tetragonal Ag2 B1 In1 S4 in I-4, +3% biaxial strain parallel to (001), zero out-of-plane strain by hybrid DFT (HSE06) -> calculated band gap 2.02 eV
orthorhombic Cu3 La6 Ni1 in Amm2 by DFT (r2SCAN) -> lowest optical phonon at the zone centre (negative if imaginary) -32.57 cm⁻¹